We ran MACE-MPA-0 (machine-learned potential) on B5P2AsSb2 (space group R3m) and found that its formation energy from the elements is 0.14 eV/atom.